Calculated properties

Compound  Space group  Case  Method  Remark  Result
hexagonal NbSi2  P6222  C40 structure, (0001)[01-10] shear, all other stress components relaxed  r2SCAN  -  ε_⊥ (normal to the slip plane) at shear strain γ = 1.4% 0.0 %; ε_⊥ (normal to the slip plane) at shear strain γ = 3.5% 0.1 %; ε_⊥ (normal to the slip plane) at shear strain γ = 7% 0.2 %; ε_⊥ (normal to the slip plane) at shear strain γ = 10.5% 0.5 %; ε_⊥ (normal to the slip plane) at shear strain γ = 14% 1.0 %; ε_⊥ (normal to the slip plane) at shear strain γ = 17.5% 1.6 %
trigonal Pd2Al3  P-3m1  D5₁₃ structure, (10-11)[-12-10] shear, all other stress components relaxed  r2SCAN  the indices depend on the axes' setting, which may be turned 180° about c from the usual one  ε_⊥ (normal to the slip plane) at shear strain γ = 1.4% 0.0 %; ε_⊥ (normal to the slip plane) at shear strain γ = 3.5% 0.0 %; ε_⊥ (normal to the slip plane) at shear strain γ = 7% 0.0 %; ε_⊥ (normal to the slip plane) at shear strain γ = 10.5% 0.0 %; ε_⊥ (normal to the slip plane) at shear strain γ = 14% 0.0 %; ε_⊥ (normal to the slip plane) at shear strain γ = 17.5% 0.0 %
AlN  P63mc  ordered alloy with Sb on 1 of 8 N sites, wurtzite structure, neutral Al8N7Sb cell of symmetry P3m1, in shear on (10-10) along [-12-10], other stresses relaxed  r2SCAN  -  ε_⊥ (normal to the slip plane) at shear strain γ = 19.2% 2.9 %; ε_⊥ (normal to the slip plane) at shear strain γ = 20.1% 3.1 %
cubic NiSi2  Fm-3m  fluorite, sheared on the (001) plane in the [110] direction, all other stresses relaxed to zero  r2SCAN  past the first instability in r2SCAN  ε_⊥ (normal to the slip plane) at shear strain γ = 31.5% 3.0 %; ε_⊥ (normal to the slip plane) at shear strain γ = 35% 3.2 %; ε_⊥ (normal to the slip plane) at shear strain γ = 38.5% 3.4 %; ε_⊥ (normal to the slip plane) at shear strain γ = 39.4% 3.6 %
hexagonal BN  P63/mmc  layered hexagonal, shear on the (10-10) plane toward [-12-10], all other stress components held at zero  r2SCAN+rVV10  -  ε_⊥ (normal to the slip plane) at shear strain γ = 1.4% 0.0 %
GaAs  F-43m  ordered alloy with Bi substituting for 1 of 8 As atoms, neutral Ga8As7Bi supercell, space group F-43m, (111)[11-2] shear, all other stress components relaxed  r2SCAN  -  ε_⊥ (normal to the slip plane) at shear strain γ = 21% 0.2 %; ε_⊥ (normal to the slip plane) at shear strain γ = 24.5% 0.1 %; ε_⊥ (normal to the slip plane) at shear strain γ = 28% 0.0 %; ε_⊥ (normal to the slip plane) at shear strain γ = 31.5% -0.3 %; ε_⊥ (normal to the slip plane) at shear strain γ = 35% -0.5 %; ε_⊥ (normal to the slip plane) at shear strain γ = 38.5% -0.7 %
hexagonal ZnO  P63mc  hexagonal wurtzite, stretched by the same strain along both axes in (11-20), thickness unconstrained  r2SCAN  -  strain along the plane normal under 0.8% biaxial strain -0.9 %; strain along the plane normal under 2% biaxial strain -2.2 %; strain along the plane normal under 4% biaxial strain -4.0 %; strain along the plane normal under 6% biaxial strain -5.6 %; strain along the plane normal under 8% biaxial strain -6.8 %; strain along the plane normal under 10% biaxial strain -7.7 %
cubic ZnSe  F-43m  under (111)[1-10] shear, all other stress components relaxed  r2SCAN  -  ε_⊥ (normal to the slip plane) at shear strain γ = 1.4% 0.0 %; ε_⊥ (normal to the slip plane) at shear strain γ = 3.5% 0.0 %; ε_⊥ (normal to the slip plane) at shear strain γ = 7% 0.0 %; ε_⊥ (normal to the slip plane) at shear strain γ = 10.5% 0.0 %; ε_⊥ (normal to the slip plane) at shear strain γ = 14% 0.0 %; ε_⊥ (normal to the slip plane) at shear strain γ = 17.5% 0.0 %
tetragonal TaAl3  I4/mmm  D0₂₂, shear on (001) in the [010] direction under P = 8 GPa, remaining stresses relaxed, stress and strain relative to the hydrostatic reference  r2SCAN  -  ε_⊥ (normal to the slip plane) at shear strain γ = 21% 3.6 %
cubic CeO2  Fm-3m  fluorite, sheared on the (001) plane in the [100] direction, all other stresses relaxed to zero  r2SCAN  -  ε_⊥ (normal to the slip plane) at shear strain γ = 1.4% 0.0 %; ε_⊥ (normal to the slip plane) at shear strain γ = 3.5% 0.0 %; ε_⊥ (normal to the slip plane) at shear strain γ = 7% 0.2 %; ε_⊥ (normal to the slip plane) at shear strain γ = 10.5% 0.4 %; ε_⊥ (normal to the slip plane) at shear strain γ = 14% 0.7 %; ε_⊥ (normal to the slip plane) at shear strain γ = 17.5% 1.2 %
cubic InAs  F-43m  under (110)[1-10] shear, all other stress components relaxed  r2SCAN  -  ε_⊥ (normal to the slip plane) at shear strain γ = 1.4% 0.0 %; ε_⊥ (normal to the slip plane) at shear strain γ = 3.5% -0.1 %; ε_⊥ (normal to the slip plane) at shear strain γ = 7% -0.3 %; ε_⊥ (normal to the slip plane) at shear strain γ = 10.5% -0.6 %; ε_⊥ (normal to the slip plane) at shear strain γ = 14% -1.2 %; ε_⊥ (normal to the slip plane) at shear strain γ = 17.5% -1.8 %
trigonal Si3N4  P31c  α-Si3N4 prototype, [11-20] shear on (0001), all other stresses held at zero  r2SCAN  the indices depend on the axes' setting, which may be turned 180° about c from the usual one  ε_⊥ (normal to the slip plane) at shear strain γ = 21% -0.9 %; ε_⊥ (normal to the slip plane) at shear strain γ = 24.5% -1.2 %; ε_⊥ (normal to the slip plane) at shear strain γ = 28% -1.2 %; ε_⊥ (normal to the slip plane) at shear strain γ = 31.5% -1.2 %; ε_⊥ (normal to the slip plane) at shear strain γ = 35% -0.5 %; ε_⊥ (normal to the slip plane) at shear strain γ = 36.8% 0.5 %
cubic AlSb  F-43m  under (111)[-1-12] shear, all other stress components relaxed  r2SCAN  -  ε_⊥ (normal to the slip plane) at shear strain γ = 1.4% 0.0 %; ε_⊥ (normal to the slip plane) at shear strain γ = 3.5% 0.0 %; ε_⊥ (normal to the slip plane) at shear strain γ = 7% 0.1 %; ε_⊥ (normal to the slip plane) at shear strain γ = 10.5% 0.3 %; ε_⊥ (normal to the slip plane) at shear strain γ = 14% 0.6 %; ε_⊥ (normal to the slip plane) at shear strain γ = 17.5% 1.0 %